Calculations on C on O's site next to Nb on Hf's site in monoclinic HfO2 in P21/c (in its lowest form at each charge) with r2SCAN meta-GGA (remark: the supercell may bias an open shell's anisotropy; not checked against measurements) yield a rate of change of the formation energy with equibiaxial tensile strain in (001), charge +2, Fermi level at the top of the valence band of 9 meV/% and a ∂E$_{form}$/∂ε for [100] uniaxial loading with free lateral relaxation, tensile strain positive, charge +2, Fermi energy at the VBM of 41 meV/%.